## La3MgCu3 (Cmcm, No. 63)
DFT (r2SCAN) results
number of electrons in occupied 5d states per La atom: 2.5
occupied La 5d band centre relative to E_F: -1.66 eV
number of electrons in occupied 4f states per La atom: 0.1
occupied La 4f band centre relative to E_F: -1.45 eV
number of electrons in occupied 3d states per Cu atom: 9.7
occupied Cu 3d band centre relative to E_F: -3.18 eV

## Lu5In3 (P63/mcm, No. 193)
DFT (r2SCAN) results
number of electrons in occupied 5p states per In atom: 2.6
occupied In 5p band centre relative to E_F: -1.64 eV

## MnNi2Pt6 (C2/m, No. 12)
DFT (r2SCAN) results
number of electrons in occupied 3d states per Mn atom: 5.5
occupied Mn 3d band centre relative to E_F: -2.90 eV
number of electrons in occupied 3d states per Ni atom: 8.7
occupied Ni 3d band centre relative to E_F: -2.15 eV
number of electrons in occupied 5d states per Pt atom: 9.0
occupied Pt 5d band centre relative to E_F: -3.53 eV

## Cu3SeI (P1, No. 1)
r²SCAN+rVV10 results
number of electrons in occupied 3d states per Cu atom: 9.8
centroid of the occupied Cu 3d PDOS (E_VBM = 0): -2.90 eV
number of electrons in occupied 4p states per Se atom: 4.8
centroid of the occupied Se 4p PDOS (E_VBM = 0): -4.50 eV
number of electrons in occupied 5p states per I atom: 5.4
centroid of the occupied I 5p PDOS (E_VBM = 0): -3.73 eV

## Sc8MnGa2 (Immm)
DFT (r2SCAN) results
number of electrons in occupied 4p states per Ga atom: 3.0
occupied Ga 4p band centre relative to E_F: -1.96 eV

## Ca3B2N4 (Pnnm, No. 58)
DFT (r2SCAN) results
number of electrons in occupied 2p states per B atom: 1.5
centroid of the occupied B 2p PDOS (E_VBM = 0): -3.17 eV
number of electrons in occupied 2p states per N atom: 4.5
centroid of the occupied N 2p PDOS (E_VBM = 0): -2.38 eV

## AgAl2O2(PO4) (C2/c, No. 15)
DFT (r2SCAN) results
number of electrons in occupied 4d states per Ag atom: 9.9
centroid of the occupied Ag 4d PDOS (E_VBM = 0): -1.17 eV
number of electrons in occupied 3p states per Al atom: 0.7
centroid of the occupied Al 3p PDOS (E_VBM = 0): -4.71 eV
number of electrons in occupied 3p states per P atom: 1.1
centroid of the occupied P 3p PDOS (E_VBM = 0): -6.51 eV

## Li4Sc3InS8 (R-3m, No. 166)
DFT (r2SCAN) results
number of electrons in occupied 3d states per Sc atom: 1.6
number of electrons in occupied 5s states per In atom: 0.9
centroid of the occupied In 5s PDOS (E_VBM = 0): -6.25 eV
number of electrons in occupied 5p states per In atom: 1.6
number of electrons in occupied 3p states per S atom: 5.0
centroid of the occupied S 3p PDOS (E_VBM = 0): -1.96 eV

## Rb2ZrCl4F2 (C2/m, No. 12)
r²SCAN+rVV10 results
number of electrons in occupied 2p states per F atom: 5.6
centroid of the occupied F 2p PDOS (E_VBM = 0): -2.88 eV

## Rb3Na2NpO6 (C2/m, No. 12)
DFT (r2SCAN) results
number of electrons in occupied 2p states per O atom: 4.8
centroid of the occupied O 2p PDOS (E_VBM = 0): -1.45 eV

## NpOsPN (P4/nmm)
DFT (r2SCAN) results
number of electrons in occupied 3p states per P atom: 3.3
occupied P 3p band centre relative to E_F: -4.95 eV
number of electrons in occupied 2p states per N atom: 3.6
occupied N 2p band centre relative to E_F: -3.46 eV

## Ag3PuF8 (C2/m, No. 12)
r²SCAN+U results
number of electrons in occupied 4d states per Ag atom: 9.7
occupied Ag 4d band centre relative to E_F: -1.23 eV
number of electrons in occupied 6d states per Pu atom: 1.1
occupied Pu 6d band centre relative to E_F: -4.87 eV
number of electrons in occupied 5f states per Pu atom: 4.6
occupied Pu 5f band centre relative to E_F: -2.01 eV